Crystal; Space group; Functional; Result
tetragonal Ti-Au-Ga compound Ti2AuGa; P4/mmm, No. 123; DFT-r2SCAN; "site moments (Ti) 0.78 μB; site moments (Au) 0.05 μB"
Ca2Ag3InAl4; P-4m2; DFT-r2SCAN; "interband ε2 (3 eV) 12; interband ε2 (5 eV) 4.1"
tetragonal Sr-Cu-Ag-Ga compound Sr2Cu3AgGa4; P-4m2, No. 115; DFT-r2SCAN; "nearest neighbours (Cu–Ga) 2.52 Å; nearest neighbours (Ag–Ga) 2.57 Å; nearest neighbours (Sr–Ga) 3.30 Å"
Mn2Co4GaGe; R-3m; DFT-r2SCAN; "magnetisation 1.18 T; spin polarisation at Fermi level 56 %"
Na2CmF6; P-3; DFT-r2SCAN; formation energy -3.3 eV per atom
C9H14N2O2S2; P-1; r2SCAN+rVV10; "bulk over shear modulus 2.97; longitudinal sound speed 3.37 km/s; transverse sound speed 1.63 km/s; mean sound speed 1.83 km/s; Debye temperature 256 K; minimum lattice thermal conductivity 0.82 W/(m K)"
monoclinic Mg-Ag-Zn-Ga compound MgAg2ZnGa2; P21/m, No. 11; DFT-r2SCAN; "electrons per atom (filled shells, Ag 4d) 9.8; band centre from the Fermi level (filled shells, Ag 4d) -5.36 eV; electrons per atom (filled shells, Zn 3d) 10; band centre from the Fermi level (filled shells, Zn 3d) -7.72 eV; electrons per atom (filled shells, Ga 4s) 1.3; band centre from the Fermi level (filled shells, Ga 4s) -6.65 eV"
rhombohedral MoTeSe; R3m, No. 160; r2SCAN+rVV10; "hole mass (in the ab plane) 0.95 m_e; hole mass (along c) 1.8 m_e"